First-principles data

compound	space group	theory	remark	net magnetic moment [μB/atom]
SrV3O9	C2221	r²SCAN+U	the magnetic order is undecided	0.08
ZrV6P4	#187	r2SCAN	-	0.21
C15 CaNi2	-	r2SCAN	the magnetic order is undecided	0.13
Ti4CoBi2	#140	r2SCAN	the magnetic order is undecided	0.00
Zr2InC MAX phase	-	r2SCAN	-	0.00
Ti4PdCu	#65	r2SCAN	-	0.00
Ag6VF12	#2	r²SCANh	-	0.00
Sb2SiTe4	#166	r²SCAN+D4	-	0.00